The (001) surface plane of tetragonal ordered Ba0.75Sr0.25S [P4/mmm] (SrS-terminated, with BaS beneath and, on the other side, BaS-terminated, with BaS and BaS beneath) was studied in r2SCAN+rVV10, where its mean specific surface energy equals 0.53 J m⁻², its occupied surface-state energy referenced to the valence band top equals 0.17 eV and its mean tensile surface stress averaged over in-plane directions equals 0.8 N/m.

Within r2SCAN+rVV10, the (10-12) surface plane of trigonal TbAl3Cl12 [P3112] (Cl-terminated, with 2 Cl beneath and, on the other side, Cl-terminated, with Cl and 2 Cl beneath) is found to have a mean specific surface energy of 0.21 J m⁻², an occupied surface-state energy referenced to the valence band top of 1.03 eV, an empty surface state depth below EC of 0.61 eV and a mean tensile surface stress averaged over in-plane directions of 0.0 N/m.

The (001) surface plane of tetragonal PdGa5 [I4/mcm] (Ga-terminated, with 2 Ga beneath and, on the other side, terminated by 2 Ga, with Pd beneath) was studied in r2SCAN meta-GGA, where its mean specific surface energy equals 0.83 J m⁻² and its mean tensile surface stress averaged over in-plane directions equals 1.3 N/m.

The (011) surface of Hf3Mn2Ga6 [Pmmn] (ending in Ga over HfGa and, on the other side, ending in 2 Mn over Ga and Ga) was studied in r2SCAN meta-GGA, where its mean specific surface energy equals 1.55 J m⁻² and its mean tensile surface stress averaged over in-plane directions equals 2.0 N/m.

The (112) surface plane of tetragonal aluminum orthovanadate [I-4] (terminated by a half layer of O, with 2 O and AlV beneath and, on the other side, terminated by a half layer of O, with AlV beneath) was studied in r2SCAN meta-GGA, where its mean specific surface energy equals 0.84 J m⁻², its occupied surface-state energy referenced to the valence band top equals 0.55 eV and its mean tensile surface stress averaged over in-plane directions equals -0.2 N/m.

Within r2SCAN meta-GGA, the (010) surface plane of orthorhombic calcium hafnium sulfide [Pnma] (S-terminated, with Hf beneath and, on the other side, CaS-terminated, with S beneath) is found to have a mean specific surface energy of 0.67 J m⁻², an occupied surface-state energy referenced to the valence band top of 0.34 eV and a mean tensile surface stress averaged over in-plane directions of 0.2 N/m.

Within r2SCAN meta-GGA, the (11-21) surface plane of hexagonal barium titanium trisulfide [P63/mmc] (terminated by BaS2 (out of BaS3), with Ti beneath and, on the other side, terminated by S (out of BaS3), with Ti beneath) is found to have a mean specific surface energy of 0.43 J m⁻² and a mean tensile surface stress averaged over in-plane directions of 0.4 N/m.

Within r2SCAN+rVV10, the (001) surface plane of orthorhombic Cu2CdSnTe2Se2 [Fmm2] (terminated by a half layer of Cu, with 2 Se beneath and, on the other side, terminated by a half layer of Cu, with 2 Te beneath) is found to have a mean specific surface energy of 0.40 J m⁻² and a mean tensile surface stress averaged over in-plane directions of 0.1 N/m.

Within r2SCAN meta-GGA, the (010) surface plane of koutekite (Cu5As2) (Cu-terminated, with Cu and As beneath and, on the other side, Cu-terminated, with As beneath) is found to have a mean specific surface energy of 0.91 J m⁻² and a mean tensile surface stress averaged over in-plane directions of 2.4 N/m.

Within r2SCAN+rVV10, the (110) surface plane of orthorhombic ordered SnTe0.75Se0.25 [Cmmm] (terminated by a half layer of Sn, with TeSe beneath and, on the other side, terminated by a half layer of Sn, with 2 Te beneath) is found to have a mean specific surface energy of 0.40 J m⁻² and a mean tensile surface stress averaged over in-plane directions of 0.3 N/m.

Within r2SCAN meta-GGA, the (100) surface plane of cubic FeBe5 [F-43m] (Be-terminated, with 2 Be beneath and, on the other side, terminated by 2 Be, with Fe beneath) is found to have a mean specific surface energy of 2.45 J m⁻² and a mean tensile surface stress averaged over in-plane directions of 0.5 N/m.

Within r2SCAN meta-GGA, the (111) surface of DyPd2Sn [Fm-3m] (ending in Pd over Sn and, on the other side, ending in Dy over Pd) is found to have a mean specific surface energy of 1.33 J m⁻² and a mean tensile surface stress averaged over in-plane directions of 2.9 N/m.

Within r2SCAN meta-GGA, the (01-12) surface plane of rhombohedral Co3In2S2 [R-3m] (S-terminated, with 2 Co beneath and, on the other side, CoIn2-terminated, with S beneath) is found to have a mean specific surface energy of 1.06 J m⁻² and a mean tensile surface stress averaged over in-plane directions of 0.3 N/m.

The (001) surface plane of orthorhombic Na4AuTl [Fmmm] (terminated by a half layer of Na, with Na beneath and, on the other side, terminated by a half layer of Na, with Tl beneath) was studied in r2SCAN meta-GGA, where its mean specific surface energy equals 0.42 J m⁻² and its mean tensile surface stress averaged over in-plane directions equals 0.4 N/m.

Within r2SCAN meta-GGA, the (101) surface plane of tetragonal MgZr2Ag [P4mm] (terminated by a half layer of Zr, with Ag beneath and, on the other side, terminated by a half layer of Zr, with Zr and Mg beneath) is found to have a mean specific surface energy of 1.57 J m⁻² and a mean tensile surface stress averaged over in-plane directions of 1.7 N/m.

The (110) surface plane of cubic TaW7 [Im-3m] (terminated by 4 W, with TaW3 beneath and, on the other side, TaW3-terminated, with 4 W beneath) was studied in r2SCAN meta-GGA, where its mean specific surface energy equals 3.47 J m⁻² and its mean tensile surface stress averaged over in-plane directions equals 4.7 N/m.